[GW (G₀W₀@r2SCAN)] Ba2HfZrF12 [C222]: calculated E_gap = 10.63 eV
[DFT-PBEsol] CoTi2 [Fd-3m]: DOS near E_F (about ±0.4 eV) = 1.272 states/eV per atom
[DFT (r2SCAN)] Ag3Au2In [P1]: calculated density = 12.78 g/cm3, nearest-neighbor distance averaged over all atoms = 2.896 Å, lattice constant a = 5.071 Å, cell parameter along the b axis = 5.092 Å, unit-cell parameter c = 5.592 Å, average distance from Ag to its 12 nearest neighbors = 2.944 Å
[hybrid DFT (HSE06)] Co2Sn4Zn(10-11) surface [R-3m], d_slab = 3.6 Å: calculated E_gap = 0.00 eV
[r2SCAN+D3(BJ)] AgAlO2(110) surface [I-42d], d_slab = 10.5 Å: CBM depth below vacuum = 4.60 eV
[DFT-PBEsol] KTcCl3 [Cc], S substituting for Cl (site 1 of 6), 1 in 24: energy of substitution = 0.71 eV
[BEEF-vdW] AuPt2(110) surface [I4/mmm], d_slab = 4.0 Å (remark: doubtful: it includes the strain energy of another functional's geometry): γ_surf = 1.51 J/m²
[hybrid DFT (HSE06)] C3In2N3Zr8 [P-3m1], neutral missing Zr atom (VZr) (next to 6 N), 48-atom supercell, elemental reference states (remark: doubtful: it includes the strain energy of another functional's geometry): defect formation enthalpy ΔH_f = 3.94 eV
[hybrid DFT (HSE06)] Ag8AuPt2(100) surface [C2/m], d_slab = 7.0 Å (remark: doubtful: it includes the strain energy of another functional's geometry): γ_surf = 1.41 J/m²
[hybrid DFT (HSE06)] CoIr2Ru3 [P-3m1]: total magnetic moment per atom = 0.55 Bohr magnetons per atom
[EAM (force field)] PtAg2Cu3 [R3m], (11-20) surface, 4.1 Å film: γ_surf = 1.69 J/m²
[DFT-PBEsol] BaGa2Ge2 [Cmcm], (110) surface, 12.2 Å film: DOS near E_F (about ±0.2 eV) = 0.279 states/eV per atom
[DFT (r2SCAN)] C3NbSi2 [Imm2]: ΔH_f = 0.00 eV atom⁻¹
[revPBE0] ordered Sn0.5Ge0.5Se0.25Te0.75 [Cm] (remark: doubtful): strong-absorption edge at α = 10 × 10⁴ cm⁻¹ = 1.395 eV, reflectance (589 nm) = 67.93 %, index of refraction at 589 nm = 8.794, imaginary part of the refractive index at 589 nm = 3.711, index of refraction at 193 nm = 1.230, imaginary part of the refractive index at 193 nm = 1.983
[DFT (LDA)] ordered Hg0.5Zn0.5O [I-42d], Hg-site In (InHg), substituted fraction x = 1/8: calculated ε(lowest unoccupied) − ε(highest occupied) = 0.000 eV
[vdW-DF2] Rh2CoAl3 [P4/mmm] (remark: doubtful: it includes the strain energy of another functional's geometry): ΔH_f = -0.84 eV atom⁻¹
[GW (G₀W₀@r2SCAN)] Br3CsK2 [P-3m1], neutral Cs-on-K antisite defect (CsK), 24-site supercell: calculated width of the largest electronic gap close to E_F = 6.963 eV, calculated ε(lowest unoccupied) − ε(highest occupied) = 6.963 eV
[PET-OMat-S (machine-learned potential)] FeIr4Rh3 [C2/m], (010) surface, 5.4 Å film: γ_surf = 2.67 J/m²
[DFT (r2SCAN)] Ba3EuTi4O10 [I4/mmm]: DOS near E_F (about ±0.4 eV) = 0.466 states/eV per atom, spin polarization P close to the Fermi level = 45.94 %, largest single-site spin moment (m_max) = 6.795 μ_B, E_mix (ref. Ba2Ti2O5 and Eu2Ti2O5, both P4/mmm) = 16.34 meV per atom
[LAK] Ba4Sb3 [I-43d], Cs substituting for Ba, 1 in 16: DOS near E_F (about ±0.4 eV) = 0.987 states/eV per atom
[DFT (r2SCAN)] CaLa4MgSe6 [P2/m]: calculated density = 5.627 g/cm3, nearest-neighbor distance averaged over all atoms = 2.917 Å, lattice constant a = 7.314 Å, cell parameter along the b axis = 4.207 Å, unit-cell parameter c = 10.49 Å, interaxial angle β in the conventional cell = 90.02 °
[DFT-PBEsol] InPd3(311) surface [Pm-3m], d_slab = 4.8 Å: DOS near E_F (about ±0.2 eV) = 0.658 states/eV per atom
[DFT (r2SCAN)] Cs2F4V(001) surface [I4/mmm], d_slab = 14.6 Å (remark: not the ground state): total magnetic moment per atom = 0.43 Bohr magnetons per atom
[rev-vdW-DF2] Pt2Te3 [R-3c], Pt-site Sb (SbPt), substituted fraction x = 1/12: DOS near E_F (about ±0.4 eV) = 0.521 states/eV per atom